DFT results

compound & space group & functional & result \\
\hline
Sc$_2$MgPt$_2$ & Immm & DFT (r2SCAN) & zz component of the Pt electric-field-gradient tensor in its principal axis system 25.4 ×10²¹ V/m²; η of the EFG at Pt 0.69 \\
AuSnBi$_2$ & P4/nmm & r²SCAN+rVV10 & zz component of the Au electric-field-gradient tensor in its principal axis system -12.9 ×10²¹ V/m²; η of the EFG at Au 0.04; Au quadrupolar coupling constant C$_Q$ (absolute value) 170 MHz; frequency of the uppermost Au NQR line 85.1 MHz \\